Calculated properties

clean (100)-oriented TiN surface, bis(ethylbenzene)molybdenum adsorbed on a full inhibitor layer of aniline (bound by aniline → C6H6N* + ½ H2; 4.5 per nm²), slab cell with a surface area of 1.78 nm² by rev-vdW-DF2//r2SCAN+rVV10 (remark: not checked against measurements; a structure isn't fully relaxed) => adsorption energy for molecular (undissociated) adsorption, negative if favourable -0.64 eV
native cobalt oxide, modelled as wurtzite CoO(0001) with 5.7 bridging OH/nm², bis(ethylcyclopentadienyl)ruthenium adsorbed on a full inhibitor layer of acetylacetone (enol) (bound by Hacac + OH* → C5H7O2* + H2O; 2.8 per nm²), slab cell with a surface area of 1.40 nm² by optB88-vdW//r2SCAN+rVV10 (remark: not checked against measurements; this method nearly closes the oxide's gap) => adsorption energy for molecular (undissociated) adsorption, negative if favourable -1.01 eV
clean (110) surface of molybdenum, (diisopropylamino)silane adsorbed on a full inhibitor layer of aniline (bound by aniline → C6H6N* + ½ H2; 2.6 per nm²), less one molecule per cell,, slab cell with a surface area of 1.54 nm² by optB88-vdW//r2SCAN+rVV10 (remark: not checked against measurements) => adsorption energy for molecular (undissociated) adsorption, negative if favourable -3.08 eV
amorphous SiO2 surface with an OH density of 4.1 nm⁻², (cyclopentadienyl)indium adsorbed on a full inhibitor layer of (dimethylamino)trimethylsilane (bound by SiMe3(NMe2) + H* → SiC3H9* + C2H7N; 2.8 per nm²), slab cell with a surface area of 1.45 nm² by optB88-vdW//r2SCAN+rVV10 (remark: not checked against measurements; one patch of a glass that a learned potential made; the slab has a lower form) => adsorption energy for molecular (undissociated) adsorption, negative if favourable -0.58 eV
Si0.5Ge0.5(100)-2×1 surface with one hydrogen atom bonded to each end of every dimer, Si2H6 adsorbed, slab cell with a surface area of 1.22 nm² by ωB97M-V//r2SCAN+rVV10 (remark: not checked against measurements; one random arrangement of the alloy) => adsorption energy for molecular (undissociated) adsorption, negative if favourable -0.50 eV
clean (110) surface of tungsten, (dimethylamino)trimethylsilane adsorbed, slab cell with a surface area of 1.13 nm² by RPBE//r2SCAN+rVV10 (remark: not checked against measurements) => adsorption energy for molecular (undissociated) adsorption, negative if favourable 0.54 eV
amorphous HfO2 surface with an OH density of 6.7 nm⁻², tetrakis(dimethylamido)hafnium adsorbed on a full inhibitor layer of hexanethiol (bound by HexSH + OH* → C6H13S* + H2O; 4.2 per nm²), less one molecule per cell,, slab cell with a surface area of 1.19 nm² by HSE06-D3(BJ)//r2SCAN+rVV10 (remark: not checked against measurements; one patch of a glass that a learned potential made; the reference layer relaxed to a lower form) => adsorption energy for molecular (undissociated) adsorption, negative if favourable -0.80 eV
amorphous Ta2O5 surface with an OH density of 4.7 nm⁻², HfCl4 adsorbed on a full inhibitor layer of acetic acid (bound by AcOH + OH* → C2H3O2* + H2O; 3.9 per nm²), slab cell with a surface area of 1.27 nm² by ωB97M-V//r2SCAN+rVV10 (remark: not checked against measurements; one patch of a glass that a learned potential made; the slab has a lower form) => adsorption energy for molecular (undissociated) adsorption, negative if favourable -1.89 eV
a-Si3N4 with 4.3 NH2/nm² and 4.3 NH/nm², Mo(C6H6)2 adsorbed, slab cell with a surface area of 1.16 nm² by rev-vdW-DF2//r2SCAN+rVV10 (remark: not checked against measurements; a structure isn't fully relaxed; one patch of a glass that a learned potential made; the slab has a lower form) => adsorption energy for molecular (undissociated) adsorption, negative if favourable -0.71 eV
pristine amorphous Al2O3, MoOCl4 adsorbed, slab cell with a surface area of 1.11 nm² by HSE06-D3(BJ)//r2SCAN+rVV10 (remark: not checked against measurements; one patch of a glass that a learned potential made; the adsorbed molecule has a nearly broken bond) => adsorption energy for molecular (undissociated) adsorption, negative if favourable -2.47 eV
amorphous MoO3 with 4.1 OH per nm² (a model of molybdenum's native oxide), carrying the product of O-H* + MoO2Cl2 → O-MoO2Cl* + HCl, H2 adsorbed, slab cell with a surface area of 1.46 nm² by r2SCAN+rVV10 (remark: not checked against measurements; one patch of a glass that a learned potential made; the precursor's own reaction is doubtful) => adsorption energy for molecular (undissociated) adsorption, negative if favourable -0.04 eV
clean (111) surface of copper, (diethylamino)trimethylsilane adsorbed, slab cell with a surface area of 0.88 nm² by RPBE//r2SCAN+rVV10 (remark: not checked against measurements) => adsorption energy for molecular (undissociated) adsorption, negative if favourable 0.76 eV
hydroxylated m-ZrO2(-111) with 4.5 × 10¹⁴ bridging OH/cm², (1-ethyl-1,4-cyclohexadiene)(ethylbenzene)ruthenium adsorbed, slab cell with a surface area of 1.33 nm² by HSE06-D3(BJ)//r2SCAN+rVV10 (remark: not checked against measurements) => adsorption energy for molecular (undissociated) adsorption, negative if favourable -1.35 eV
amorphous InGaZnO4 surface with an OH density of 6.9 nm⁻², tetrakis(dimethylamido)hafnium adsorbed on a full inhibitor layer of (dimethylamino)trimethylsilane (bound by SiMe3(NMe2) + H* → SiC3H9* + C2H7N; 3.4 per nm²), slab cell with a surface area of 1.16 nm² by optB88-vdW//r2SCAN+rVV10 (remark: not checked against measurements; one patch of a glass that a learned potential made; the slab has a lower form) => adsorption energy for molecular (undissociated) adsorption, negative if favourable -0.86 eV
clean (0001) surface of ruthenium, tricarbonyl(trimethylenemethane)ruthenium adsorbed on a full inhibitor layer of butanal (bound by butanal → C4H7O* + ½ H2; 3.8 per nm²), slab cell with a surface area of 1.57 nm² by optB88-vdW//r2SCAN+rVV10 (remark: not checked against measurements) => adsorption energy for molecular (undissociated) adsorption, negative if favourable -0.73 eV
amorphous Si2N2O with surface coverages of 1.7 nm⁻² for NH2, 3.4 nm⁻² for OH and 3.4 nm⁻² for NH, aniline adsorbed, slab cell with a surface area of 1.18 nm² by r2SCAN+rVV10 (remark: not checked against measurements; one patch of a glass that a learned potential made; the slab has a lower form) => adsorption energy for molecular (undissociated) adsorption, negative if favourable -0.84 eV